Calculated properties

According to the study of adsorption in HSE06+D4 (starting from r2SCAN+rVV10's structures), the (102) surface of MgBeTe2 in I-42d has an energy of adsorption of CO from the D4-corrected HSE06 hybrid functional of -0.83 eV.